Computed values

| Crystal | Symmetry | Method | Calculated band gap [eV] |
|---|---|---|---|
| Zr2TiGeO8 | Cm, No. 8 | PBE0 | 5.5 |